Calculated properties

SrZnO2 (strontium zincate) (Pnma), (010) surface, 6.6 Å slab / SevenNet-0 (machine-learned potential) / surface formation energy 0.77 J/m²
In3AlAs4 (P3m1), (11-20) surface, 10.5 Å film / r²SCAN / surface formation energy 0.53 J/m²
V7Sn (I4/mmm), (100) surface, 10.6 Å slab / r²SCAN / surface formation energy 2.41 J/m²
Pd4NiIn5 (P4/mmm), (110) surface, 9.1 Å slab / PBEsol / surface formation energy 0.96 J/m²
PtPd5 (P-6m2), (11-20) surface, 5.4 Å slab / EAM (force field) / surface formation energy 1.91 J/m²
Ba2AgCu (R3m), (11-20) surface, 4.6 Å film / PBEsol / surface formation energy 0.55 J/m²
PrRuGe (P4/nmm), (100) surface, 4.2 Å slab / BEEF-vdW (remark: doubtful: it includes the strain energy of another functional's geometry) / surface formation energy 1.21 J/m²
Ni3In (Pm-3m), (311) surface, 6.7 Å film / HISS (remark: doubtful: it includes the strain energy of another functional's geometry) / surface formation energy 0.74 J/m²
Y6GeTe3Se2 (C2/m), (010) surface, 6.2 Å film / HSE06 (remark: doubtful: it includes the strain energy of another functional's geometry) / surface formation energy 0.79 J/m²
FrLuSe2 (R-3m), (11-20) surface, 4.1 Å film / HSE06 / surface formation energy 0.25 J/m²
CdO (cadmium(II) oxide) (P6_3/mmc), (11-20) surface, 9.6 Å slab / OFR2 (remark: doubtful: it includes the strain energy of another functional's geometry) / surface formation energy 0.93 J/m²; vs experiment: CdO (Fm-3m): mean surface energy = 0.5 J/m² (rough surface enthalpy from heat of dissolution of powder, heat of solution calorimetry)
Sc4RhGa3 (P4/mmm), (110) surface, 7.0 Å film / HSE06 (remark: doubtful: it includes the strain energy of another functional's geometry) / surface formation energy 1.37 J/m²